| compound | space group | method | result |
|---|---|---|---|
| orthorhombic AlAuSe2 | Pmn2_1 | r²SCAN+D3(BJ) | direction-averaged hole mass mh (harmonic mean) 0.324 m_0 |
| tetragonal ordered Hg0.2Zn0.8S | I-4m2 | LDA | direction-averaged hole mass mh (harmonic mean) 0.306 m_0; arithmetic mean of the Voigt and Reuss shear moduli 31.34 GPa; Young's modulus (Voigt–Reuss–Hill average) 83.43 GPa; elastic stiffness coefficient c11 131.5 GPa; elastic stiffness coefficient c12 43.24 GPa |